First-principles data

Hg2CdS3 (space group C2), (10-1) surface by r²SCAN => IP 6.17 eV
HgTi5B8 (space group P-6m2) by GGA-PBEsol => electrical resistivity due to phonon scattering at room temperature along the least resistive direction, with spin-orbit interaction 8.87 μΩ cm, ρ_max/ρ_min over crystal directions (SOC included) 6.66, electrical resistivity due to phonon scattering at 77 K in the Ziman approximation, with spin-orbit interaction 1.32 μΩ cm, phonon-limited TCR at room temperature with SOC 0.433 % per K, Drude relaxation time at room temperature with spin-orbit coupling 38.6 fs, PBEsol plasma energy including spin-orbit coupling 3.20 eV
Mg4P10Te (space group F-43m) by r²SCAN => net magnetization 0.00 μB/atom
Bi4Pb7Te11Se2 (space group C2/m) by r2SCAN+rVV10 => mass per unit volume 7.86 g/cm³, energy above the convex hull of competing phases 26 meV atom⁻¹, atomisation energy per atom 3.11 eV/atom
GaIn2Mg5 (space group I4/mcm) by LDA => average volume per atom 20.9 Å³/atom
SrB2O4 (space group Pccn) by r²SCAN => ion-clamped dielectric constant 2.72, lowest optical phonon frequency at Γ 49 1/cm, maximum zone-center phonon frequency with LO-TO splitting 1429 1/cm
In7As5S3 (space group R3m) by r2SCAN+rVV10 => E_f -0.46 eV/atom
MnNa6O4 (space group P6_3mc) by r²SCAN => shear modulus 26 GPa, Young's modulus of elasticity 68 GPa